DFT results

Calculations on Al4N3P [P-43m] with GGA-PBEsol yield a volume per atom of 12.6 Å³ per atom.

With r2SCAN meta-GGA, we obtain for V₃Ag [Cmmm] a volume per atom of 14.3 Å³ per atom.